scalar-relativistic CCSD(T) predicts that an isolated neutral Br–Cs atom pair (lowest electronic state found, relative to the separated-atom limit) (remark: not checked against measurements) has an interaction energy (0.7 Å apart) of 958.8 eV, an interaction energy (0.8 Å apart) of 584.4 eV, an interaction energy (0.9 Å apart) of 371.3 eV, an interaction energy (1 Å apart) of 247.0 eV, an interaction energy (1.1 Å apart) of 169.6 eV and an interaction energy (1.2 Å apart) of 118.3 eV.
HSE06 predicts that Mn-for-Zr substitution in a freestanding 1T-phase ZrS2 monolayer (remark: such values missed their lab check) has a transition level above valence band (0/-1) of 0.99 eV, a transition level below conduction band (0/-1) of 1.06 eV, a transition level relative to the vacuum level (0/-1) of -6.12 eV, a transition level above valence band (-1/-2) of 1.61 eV, a transition level below conduction band (-1/-2) of 0.45 eV and a transition level relative to the vacuum level (-1/-2) of -5.50 eV.
PBEsol predicts that the m-HfO2(-111)-supported Bi_3 cluster (bare support) (adsorption only, no surface reaction) (remark: the same calculation in r2SCAN+rVV10 missed its lab check; the heaped form may be barely stable, or a saddle) has an energy of the heaped or upright form less the flat-lying form of 1.30 eV.
ωB97M-V//ωB97X-D3(BJ) gives the gas-phase dissociative ionization e⁻ + YI2 → YI⁺ + I + 2 e⁻ (remark: not checked against measurements; includes a large, rough spin-orbit shift) a thermochemical threshold energy at 0 K of 9.91 eV.
r²SCAN+rVV10 gives the etch step CH2F2(g) → CH2F (on 1 O) + F (on 1 Al) (CH2F2 breaking its C-F bond) on adsorbate-free α-Al2O3(0001) (1.37 nm² supercell) a change in the cell's outward dipole (with the products adsorbed, from the surface before the step) of -0.62 e Å.
r²SCAN+rVV10 gives the reaction HfCp(NMe2)3 → C11H22HfN3* + H* (by C-H scission; HfCp(NMe2)3 = (cyclopentadienyl)tris(dimethylamido)hafnium) at a full inhibitor layer of pyrrole (bound by pyrrole → C4H4N* + ½ H2; 4.0 per nm²), less one molecule per cell, on clean Cu(111) (1.48 nm² surface unit cell) a reacting C-H distance at the transition state of 1.73 Å, a reacting H-Cu distance at the transition state of 2.10 Å and a reacting C-Cu distance at the transition state of 3.12 Å.
r²SCAN+rVV10//rev-vdW-DF2 gives CH2CHC* → CHCHC* + H* on N/Ti-terminated TiN(100) (remark: not checked against measurements) a reaction energy (each species adsorbed separately) of 0.91 eV.
optB88-vdW//rev-vdW-DF2 predicts that Si2H6_ads + F_ads → SiH3SiH2_ads + HF_ads on the Si termination of hexagonal MoSi2(10-11) (remark: not checked against measurements; a bond is so stretched that an adsorbate may be little more than its pieces) has a reaction energy (each species adsorbed separately) of 0.59 eV.